First-principles data

interstitial H in a stack of monoclinic ZrO2(010) between TiN(001) electrodes, 3.6 Å inside the electrode from interface 2, 9.2×10¹³ per cm² by LAK (remark: one site in one model; not checked against measurements) → defect formation energy for electrons exchanged with the electrode Fermi level, with respect to H2 molecules 2.37 eV
MgIn3 (Pm-3m) by LAK (remark: not checked against measurements) → G/A (ballistic) across (001) 0.792 ×10¹⁵ S/m², G/A (ballistic) across (110) 0.801 ×10¹⁵ S/m², G/A (ballistic) across (111) 0.779 ×10¹⁵ S/m², mean ballistic G/A, averaged over all planes 0.794 ×10¹⁵ S/m²
β-Si3N4, platinum at the silicon position, charge -1, spin 1/2, about C1 symmetry, nucleus: N with 2 Si at 1.66 Å and 1 Pt at 2.12 Å, 2.12 Å from the atom with the most spin by PBEsol on HSE06 geometries → ¹⁴N isotropic hyperfine coupling constant 39.7 MHz, dipolar hyperfine coupling T of ¹⁴N (A∥ = A_iso + 2T) 9.75 MHz, quadrupolar coupling constant CQ for nitrogen-14 -2.19 MHz, Voronoi spin population of the atom 0.202 electrons
single Ag dopant replacing a host atom 1.8 Å under the Ir(100) surface by RPBE on rescaled rev-vdW-DF2 geometries (remark: the same calculation in rev-vdW-DF2 missed its lab check on pure metals; the real surface reconstructs, unlike this one) → substitutional formation energy E_form (Ag supplied by solid silver, Ir removed to solid iridium) 1.80 eV, ΔE_seg (this site minus the equivalent site at 3.8 Å depth) 0.34 eV